Computed values

* SiO2 on (001) silicon (model 2), O atom (bonded to 2 Si at 1.66 to 1.69 Å with an angle of 137°; 1.7 Å from the defect's centre; 1.3 Å into the Si from the interface) at a Si dangling bond (backed by two O and one Si) (charge +1; at the interface) in a stack: HSE06 (remark: one small model of the interface; the defect has rebonded away from its first site) IAO-derived net atomic charge q(O) in the ground state -0.89 e
* threefold-coordinated Ga with a dangling bond, bonded to two As and one O, near the interface of Al2O3 on the Ga-terminated GaAs(001) surface, 0.8 Å into the GaAs from interface 1, the upper cation-terminated (001) face of GaAs against Al2O3, total charge +1, reaction: Ga-H + H in a bond of the channel → bare Ga + H2: r2SCAN (remark: one path at one site in one model; the bonds that change differ from those named; the reactants have a lower arrangement; not checked against measurements) forward activation energy 0.86 eV, EFS − EIS -0.16 eV
* (010) β-Ga2O3 hydroxylated to 5.8 bridging and 5.8 terminal OH/nm²: HSE06 ΔSCF on r2SCAN+rVV10 geometries (remark: its lab check passed, but had no case like this) EB(O 1s) (interior site ~6 Å deep, E_vac = 0, calibrated to one experimental line) 535.76 eV
* O vacancy in monoclinic HfO2(010) stack with TiN(001) electrodes and 7.5 extra O per nm², 1.6 Å from the outermost atomic plane of the electrode at interface 1, coordinated by 1 Hf and 1 Ti, 9.4×10¹³ cm⁻²: LAK (remark: one site in one model; only metastable here; not checked against measurements) formation energy with EF at the electrode Fermi level, relative to O2 molecules 3.95 eV, scavenging energy of this site's O into the electrode onto an inner N site, the displaced N moving towards or into the interface (negative if favorable) 3.37 eV, energy cost of moving oxygen from this site into an existing nitrogen vacancy in the electrode (negative when favourable) -1.24 eV, interface segregation energy of O from this site, nearer interface (negative if favourable) 1.69 eV
* the gas-phase dissociative electron attachment e⁻ + (SiMeCl2)2 → CH3SiClSiCl2CH3⁻ + Cl, parent molecule: 1,1,2,2-tetrachloro-1,2-dimethyldisilane: ωB97M-V//ωB97X-D3(BJ) (remark: not checked against measurements) 0 K thermochemical limit for the reaction 2.39 eV
* the reaction CH2CH(CH2)O* → CH2CHCH2* + O* on Mo(111): harmonic transition-state theory on rev-vdW-DF2 (remark: this method missed its lab check on barriers) decadic logarithm of the forward rate coefficient in s⁻¹ at 200 °C 9.6, decadic logarithm of the forward rate coefficient in s⁻¹ at 300 °C 10.3, decadic logarithm of the forward rate coefficient in s⁻¹ at 400 °C 10.8, log10 of the reverse rate constant in s⁻¹ at 300 °C, per site at unit coverages -1.4
* NiAl (nickel monoaluminide) (Pm-3m), freestanding 0.61-nm-thick (110)-oriented thin film, number of atomic layers N = 3: r2SCAN (remark: this method missed its lab check on elements' work functions) work function 4.80 eV
* Mo/o-Hf0.5Zr0.5O2/Mo stack in short circuit ((001)-oriented Pca2_1 film, (110)-oriented metal), 8 cation layers, ordered cation arrangement, mismatch taken up by straining the bcc Mo, abrupt interfaces, no domain walls, P = 0 taken at cubic fluorite: RPBE on r2SCAN+rVV10 geometries (remark: not checked against measurements) out-of-plane internal field E_int in the film (positive if parallel to the polarization) -1.2 MV/cm
* r-TiO2 (rutile phase), (111) film, 50% of the mismatch with IrO2 accommodated elastically, space group C2/m: r2SCAN+rVV10 (remark: not checked against measurements; its symmetry isn't settled) oxygen character of the valence-band-edge states 0.98, Ti contribution to the conduction band minimum 0.97
* (101) face of alpha-cristobalite SiO2 carrying 4.9 hydroxyls per square nanometre as single silanols, C atom (in C7H20HfN3; bonded to 3 H and N; one of 3 alike) of the adsorbed product of the step O-Hf(NEtMe)3* + MeNH2 → O-Hf(NHMe)(NEtMe)2* + HNEtMe (earlier: Hf(NEtMe)4 binds at O-H and loses NEtMe as HNEtMe), adsorption density 0.61 nm⁻²: PBEsol ΔSCF on r2SCAN+rVV10 geometries (remark: its lab check passed, but had no case like this; the product may have lower forms) C 1s binding energy (referenced to the vacuum level of the adsorbate-free surface, calibrated to one measured line) 290.78 eV
* Cl-doped SnO2 (P42/mnm, 3.12% of O sites substituted, 1.7×10²¹ cm⁻³), periodic array of neutral dopants, at the undoped r2SCAN lattice, site symmetry mm2: r2SCAN (remark: not checked against measurements; another form is close in energy, and other methods may prefer it) strain along the c axis if the cell were allowed to relax 0.874 %, relative linear expansion perpendicular to c expected on cell optimization 1.159 %, lattice strain Δa/a0 normalised by the number of dopant atoms per unit volume 6.17 Å^3, computed Eg(strained) − Eg(unstrained) for the dopant-induced lattice strain alone -0.362 eV
* dangling bond of Ge3≡Ge• type near the Ge(001)/SiO2 interface, 0.7 Å into the Ge from interface 1, total charge 0, reaction: Ge• + HF → Ge-F + H: RPBE (remark: one path at one site in one model; the released atom ends up bonded, not free; an end point may not be fully relaxed; not checked against measurements) forward activation energy 1.75 eV, activation energy for the reverse reaction, Ea,r 1.04 eV, EFS − EIS 0.70 eV
* Ca4In2N (I41/amd), r2SCAN structure: HSE06 + Boltzmann transport with a constant relaxation time (remark: the same calculation in r2SCAN missed its lab check on Hall coefficients for a constant mean free path; so anisotropic that a polycrystal's value can lie far from the mean) 295 K ordinary Hall coeff. (low field, B along a, − for electrons, + for holes) 11.2 ×10⁻¹⁰ m³/C, ordinary weak-field Hall coefficient at 295 K with the field along the c axis (negative for electron-like carriers) 3.91 ×10⁻¹⁰ m³/C, direction-averaged initial slope dρ_H/dB of the ordinary Hall resistivity at 295 K (negative if electron-like) 8.75 ×10⁻¹⁰ m³/C
* InGaZnO4 (amorphous, low density, 5.24 g/cm³), O atom (of a hydroxyl; neighbours Zn at 2.12 Å (which has 4 O), In at 2.29 Å (5 O), In at 2.60 Å (6 O); H at 0.986 Å; 0.99 Å from the defect) at interstitial H (charge +1; as a hydroxyl; nearest metals Zn at 2.6 Å, Zn at 2.6 Å, In at 2.8 Å, In at 2.9 Å and Ga at 3.2 Å): r2SCAN ΔSCF (remark: a learned potential made the glass; without the cell's charged background, about 0.2 eV higher per unit of positive charge) O 1s XPS binding energy shift vs. the mean over O atoms in the defect-free film 0.50 eV
* a-In–Ga–Zn–O with cation ratio In:Ga:Zn = 3:1:2, Ga atom (neighbours O at 1.84, 1.85 and 1.89 Å; H at 1.55 Å; nearest metal Ga at 3.00 Å; 1.55 Å from the defect) at an O vacancy holding one H (charge -1; as H on metal; the missing O was bonded to 2 In and 1 Ga; nearest metals Ga at 1.8 Å, In at 2.2 Å, In at 2.4 Å, Ga at 3.4 Å and Zn at 3.5 Å): HSE06 ΔSCF on r2SCAN geometries (remark: not checked against measurements; a learned potential made the glass; it may ionize in a larger cell; metals trap two of the electrons, and in HSE06 such forms are almost never as stable as charge +1; without the cell's charged background, about 0.2 eV higher per unit of positive charge) Ga 2p XPS binding energy shift vs. the mean over Ga atoms in the defect-free film -0.15 eV
* wurtzite GaN containing 33.3 at.% scandium relative to total cations, (0001) film, εxx = εyy = -2%, single SQS cell (Ga32Sc16N48): r2SCAN+rVV10 (remark: not checked against measurements) static k value perpendicular to the c-axis at fixed strain 10.33, static dielectric constant parallel to c at constant strain, ε∥^S 12.07
* B3 aluminium arsenide, interstitial nitrogen atom (N_{i}), at the chemical-potential limit giving the lowest formation energy, Δμ(N) = -2.01 eV (elemental reference): r2SCAN with HSE06 band edges (remark: a lower state may be missing; not checked against measurements) defect formation energy at the valence band maximum (q = +1) 3.58 eV, defect formation energy at the valence band maximum (q = 0) 3.90 eV, defect formation energy at the valence band maximum (q = -1) 5.13 eV, defect formation energy at the valence band maximum (q = -3) 8.51 eV, formation energy ΔEf with the Fermi level at the center of the bandgap 3.90 eV
* wurtzite GaN (P63mc), Li on Ga's site, charge +1, spin 3/2, about Cs symmetry, nucleus: Ga with 4 N at 1.93 to 1.96 Å, 1.96 Å from the atom with the most spin, mean of 2 alike: DD-PBE0 on HSE06 geometries (remark: a lower, rearranged state exists; the ground state is unsure; the isotropic part lacks core polarization) isotropic hf interaction constant a of ⁶⁹Ga -32.6 MHz, axial hyperfine coupling constant b of ⁶⁹Ga (with A∥ = a + 2b) 0.66 MHz
* the reaction Mo(NH2)I* + H* → Mo(NH2)* + HI* on Mo/N-terminated β-Mo2N(001): r2SCAN+rVV10//rev-vdW-DF2 (remark: this method puts whole depositions too far uphill; the program warned about an electronic state) reaction energy for separately adsorbed reactants and products 2.63 eV
* wurtzite Al0.67Sc0.33N containing 8.33 at.% boron relative to total cations, (0001) film under -3% biaxial strain, one quasirandom Al28Sc16B4N48 supercell, lowest of the unconstrained polarization-reversal paths found, 48 f.u. reversed: PBEsol (remark: not checked against measurements) ΔEsw (switching barrier) 39.9 meV per formula unit
* L12 Pd3Lu, r²SCAN geometry: LAK ρλ at constant λ 15.6 ×10⁻¹⁶ Ω m²
* bond scission in Ta(NH)F2* to give TaF2* and NH* on the N-terminated ε-TaN(10-11) slab: rev-vdW-DF2 (remark: this method puts whole depositions too far uphill) reaction energy for separately adsorbed reactants and products 0.18 eV
* second transition state in the aqueous cleavage of the B-O bond of B(OH)2-OSi(OH)3 (a cluster model of borosilicate glass) by H3PO4, 3 further explicit waters, etchant at 1 mol/L, associative path; at this point: B-O breaks and H transfer: B3LYP-D4/C-PCM B–O distance to the leaving group 1.576 angstrom, imag. freq. (abs. value) 852 1/cm
* SnO2 (P42/mnm) with Cl on 1.04% of the O sites (5.7×10²⁰ cm⁻³), periodic array of neutral dopants, at the undoped r2SCAN lattice, site symmetry mm2, no spin-orbit coupling: LAK on r2SCAN geometries (remark: the same calculation in HSE06 missed its lab check; another form is close in energy, and other methods may prefer it) computed Eg(doped) − Eg(undoped), taken between host-like band edges 0.002 eV
* a-In–Ga–Zn–O with cation ratio In:Ga:Zn = 2:3:1, H atom (neighbours Ga at 1.63 Å (which has 3 O), In at 2.07 Å (4 O); nearest O at 2.61 and 2.69 Å) at an O vacancy holding one H (charge 0; as H on metal; the missing O was bonded to 1 In and 2 Ga; nearest metals Ga at 1.9 Å, In at 1.9 Å, Ga at 2.1 Å, Ga at 3.1 Å and Ga at 3.6 Å): r2SCAN (remark: a learned potential made the glass; this form is never the stable one in HSE06) s-channel spin population in the atom's projector augmented-wave sphere 0.024 electrons
* CO-precovered Rh(111) (6.0 CO per nm²) with adsorbed C2H2, 1.01 nm² surface supercell: rev-vdW-DF2 smallest bond length between C of the adsorbate and Rh of the surface 2.00 angstrom, adsorbate C–H bond length 1.10 angstrom, carbon–carbon bond length in the adsorbate 1.38 angstrom
* CH3NH2/C49-TiSi2(021) (Si-terminated, a < c < b): RPBE//rev-vdW-DF2 (remark: the same calculation in rev-vdW-DF2 missed its lab check) adsorbate binding energy (negative = attractive) -0.52 eV, formation energy referenced to gas-phase CH4, NH3 and H2 0.64 eV
* reaction 1/2 Mo(s) + HI(g) → 1/2 MoI2(s) + 1/2 H2(g): r2SCAN+rVV10//rev-vdW-DF2 (remark: not checked against measurements) electronic energy of reaction -1.01 eV, free energy change of the reaction at 200 °C, 1 bar of each gas -0.53 eV, free energy change of the reaction at 300 °C, 1 bar of each gas -0.44 eV, free energy change of the reaction at 400 °C, 1 bar of each gas -0.35 eV
* Pt (platinum) (Fm-3m), (110) face, 15.3 Å thick slab, stepped cut, 2.79 × 7.88 Å surface cell, topmost Pt atom: r2SCAN (remark: a lower, probably false magnetic state was set aside) Bader charge -0.08 e, minimum Pt-Pt distance 2.678 angstrom
* anatase TiO2:Al,Sb (4 Al and 4 Sb at Ti sites, 8-formula-unit cell), energetically most favorable arrangement found, stress-free cell (P2/c), referred to ideal anatase axes with a ≤ b, mechanically clamped single-domain response at 0 K: PBEsol (remark: the same calculation in r2SCAN+rVV10 missed its lab check) large-signal εr (E ∥ b, ±1 MV/cm) 9.79, induced dipole moment per unit volume along b in a 1 MV/cm field 0.78 μC cm⁻², stored energy density ∫E dP from 0 to 1 MV/cm along b 0.39 J/cm³
* CF3 elimination from gaseous Ga(CF3)2⁺ yielding Ga(CF3)⁺: ωB97M-V//ωB97X-D3(BJ) (remark: not checked against measurements) ΔE of dissociation at 0 K 1.68 eV
* isolated neutral Sb–Tl atom pair, energy: CM frame, scattering: classical, potential: repulsive part, state: lowest found: scalar-relativistic Hartree-Fock (remark: not checked against measurements) momentum transfer cross-section σmt at a collision energy of 100 eV 5.96 Å², momentum transfer cross-section σmt at a collision energy of 300 eV 3.95 Å², momentum transfer cross-section σmt at a collision energy of 1000 eV 2.31 Å², momentum transfer cross-section σmt at a collision energy of 3000 eV 1.29 Å²